Calculated properties

Formula  Space group  Case  Theory  Remark  Result
Sc₃Ru₂Pt  P4/mmm  -  PBEsol  -  lowest optical phonon at the zone centre (negative if imaginary) 82.54 cm⁻¹
LaCd₃  P6₃/mmc  -  r2SCAN  -  volume 26.0 Å³/atom
ScCu₂O₄  I4₁/a  neutral copper monovacancy, 28-site supercell  PBEsol+DMFT  -  largest lasting moment of a d shell in the paramagnet 0.353 μB; largest instantaneous moment of a d shell 0.848 μB
Sc₂TeSe  P6̄m2  neutral antisite selenium on the tellurium sublattice, 48-atom simulation cell, with respect to the elemental phases  r2SCAN  -  formation energy -0.90 eV
AgCu₅Zn₄  P4/mmm  (101)-oriented surface, 8.6 Å thick layer  PBEsol  -  surface energy 1.62 J/m2
La₂FeCoCGe₂  Cm  (010)-oriented surface, 4.0 Å thick layer  TM  -  magnetic moment 0.14 μB/atom
CsK₂Cl₃  Immm  (010)-oriented surface, 13.1 Å thick layer  r2SCAN  -  surface energy 0.11 J/m2
Mn₄AlC₂As  P6̄m2  zinc on the arsenic site, on 1 of 4 sublattice sites  AM05  doubtful  net spin moment of the cell 30.61 μB
Mg₃Y₂Cu  P6₃/mmc  manganese on the magnesium site, 5.56% Mn substitution  r2SCAN  -  density of states within about 0.4 eV of the Fermi level 0.901 states/eV per atom; spin polarisation near the Fermi level -6.74 %; net spin moment of the cell 2.538 μB; largest spin moment on one atom 4.144 μB
PbFCl-type CaHCl  P4/nmm  -  DD-r2SCANH  -  calculated widest gap near the Fermi level 6.230 eV; calculated gap between filled and empty levels 6.230 eV
Ca₂HfZrSb₄  P2/m  neutral antisite hafnium on the zirconium sublattice, 32-atom simulation cell, with respect to the elemental phases  PBEsol  -  formation energy 0.31 eV
RuFeTe4  P2/m  -  HSE06  -  calculated widest gap near the Fermi level 1.127 eV; calculated gap between filled and empty levels 1.127 eV
PdAu4In  C2/m  neutral Au vacancy (next to 7 Au, 3 In and 2 Pd), 36-atom cell, from the pure elements  r2SCAN  -  formation energy 0.42 eV
VIr₃  Pm3̄m  sodium on the vanadium site, on 1 of 8 sublattice sites  SCAN+rVV10  doubtful: it includes the strain energy of another functional's geometry  substitution energy 3.76 eV
InGa₂AlP₄  I4̄  neutral aluminum monovacancy, 40-atom simulation cell, with respect to the elemental phases  r2SCAN+D3(BJ)  -  formation energy 5.41 eV
Sc₃HfCu₂  P4/mmm  -  vdW-DF  doubtful: it includes the strain energy of another functional's geometry  formation energy -0.17 eV/atom
Sc₃Co₂In₄  P6̄  neutral cobalt monovacancy (9-fold site), 27-atom simulation cell, with respect to the elemental phases  SevenNet-0 (machine-learned potential)  -  formation energy 0.87 eV
MgZn₂S₂Se  Imm2  (100)-oriented surface, 7.8 Å thick layer  PBEsol  -  calculated band gap 2.43 eV
SrMg4Ge3  P4/mmm  neutral Ge vacancy (5-fold site), 32-atom cell  r2SCAN+SOC  doubtful: the average over energy may be far from the value at the Fermi level itself, and can even change the other way  density of states within about 0.4 eV of the Fermi level 0.152 states/eV per atom
Co₃GaC  Pm3̄m  silicon on the carbon site, on 1 of 7 sublattice sites  SOGGA  -  density of states within about 0.4 eV of the Fermi level 0.978 states/eV per atom
ZrSc₂Sn  P4/mmm  -  rMS-RPBEl  -  volume 22.7 Å³/atom
rock-salt ScS  -  -  PET-OMat-S (machine-learned potential)  -  shear modulus (Hill average) 39.81 GPa; Young's modulus (Hill average) 105.1 GPa; elastic constant C11 219.5 GPa; elastic constant C12 36.29 GPa; elastic constant C44 21.01 GPa; Poisson's ratio (Hill average) 0.320
Na4H4Cl5F3  Cm  -  HSE06  -  density 1.868 g/cm³; mean distance to the nearest neighbour 1.652 Å; lattice constant a 10.82 Å; lattice constant b 8.046 Å; lattice constant c 8.542 Å; β of the conventional cell 127.9 °
V₂O₅  P1̄  yttrium on the vanadium site (5-fold site), on 1 of 8 sublattice sites  rVV10  -  substitution energy 1.03 eV